Calculated properties

clean Ir(111) surface, etch step SF6(g) → 3 F (each on 1 Ir) + SF3 (near the surface, with no covalent bond to it), where the SF3 is held as a cation (SF6 breaking its S-F bond), 1.02 nm² surface cell / r2SCAN+rVV10 (remark: a structure isn't fully relaxed) / interatomic F-S distance in the activated complex (bond cleaved by the reaction) 1.84 Å / lower-bound estimate of the imaginary harmonic frequency at the transition state 410 cm^-1